At the PBEsol+D3 level, a (10-11)-oriented surface of trigonal MgZn2N2 [P-3m1] (10.2-Å-thick slab) (remark: doubtful: it includes the strain energy of another functional's geometry) shows a specific surface energy of 1.8 J/m^2.
At the vdW-DF2 level, a (100)-oriented surface of monoclinic Ni4Au2Sn7 [C2/m] (13.2-Å-thick slab) (remark: doubtful: it includes the strain energy of another functional's geometry) shows a specific surface energy of 0.5 J/m^2.
According to HSE06 hybrid DFT, the (110) surface of RuPdP [F-43m] (9.8 Å film) has an average DOS within approximately ±0.2 eV of the Fermi level of 0.315 states/eV per atom.
At the r2SCAN meta-GGA level, a Cd dopant on a Mg site (Cd_Mg) in tetragonal MgHfIr2 [P4/mmm] (1 of 8 replaced) shows a length of lattice vector a of 3.228 Å, a length of lattice vector c of 6.220 Å, a mean distance between the dopant and its 14 nearest neighbours of 2.962 Å and a change in average atomic volume of 0.667 %.
At the optPBE-vdW level, a (001)-oriented surface of orthorhombic rubidium permanganate [Pnma] (7.6-Å-thick slab) shows an E_vac − E_VBM of 7.6 eV.
At the DFT (PBEsol) level, monoclinic Rb4IrO4 [C2/m] shows a lowest optical-branch frequency at the BZ center (negative for an imaginary mode) of 73.56 cm-1.
At the HSE06 hybrid DFT level, a (110)-oriented surface of cubic barium calcium tungstate [Fm-3m] (5.9-Å-thick slab) shows a specific surface energy of 0.9 J/m^2.
According to r2SCAN meta-GGA, a neutral Sc vacancy in ScTi2Ru3 [P4/mmm] (54-atom cell) has an avg. 1NN radial relaxation around the defect (+ outward, − inward) of -0.028 Å and a maximum host-atom displacement of 0.091 Å.
According to OFR2, a neutral La-site vacancy (V_La) (site 2 of 2) in monoclinic La2YSc [Cm] (36-atom supercell) has an average DOS within approximately ±0.4 eV of the Fermi level of 1.462 states/eV per atom.
According to SCAN+rVV10, a neutral Ag-on-La antisite in La2Rh4AgAs3 [P-4m2] (30-atom cell, from the pure elements) (remark: doubtful: it includes the strain energy of another functional's geometry) has a defect formation enthalpy ΔHf of 3.6 eV.
At the DFT (PBEsol) level, a (100)-oriented surface of monoclinic CaIrB [C2/m] (3.5-Å-thick slab) shows a work function φ of 4.0 eV.
At the r2SCAN meta-GGA level, a neutral W-site vacancy (V_W) (site 3 of 3) in monoclinic Ta2NbW3C6 [Cm] (24-atom supercell) shows an avg. 1NN radial relaxation around the defect (+ outward, − inward) of 0.162 Å and a maximum host-atom displacement of 0.185 Å.
According to DFT-LDA, neutral interstitial Sr (Sr_i) in orthorhombic strontium orthostannate [Pbam] (relative to the pure elements, supercell of 28 atoms) (remark: doubtful: it includes the strain energy of another functional's geometry) has a defect formation enthalpy ΔHf of 2.3 eV.
At the HSE06 hybrid DFT level, a (110)-oriented surface of tetragonal Sr2MgAu [P4/mmm] (16.1-Å-thick slab) shows a theoretical Eg of 0.0 eV.
According to HSE06 hybrid DFT, a neutral Pd-site vacancy (V_Pd) in tetragonal Zr2PdCu3In2 [P-4m2] (32-atom supercell) has an average DOS within approximately ±0.4 eV of the Fermi level of 0.233 states/eV per atom.
According to HSE06 hybrid DFT, a (001)-oriented surface of monoclinic Hf2Ti2N3 [C2/m] (5.1-Å-thick slab) has an average DOS within approximately ±0.2 eV of the Fermi level of 0.519 states/eV per atom.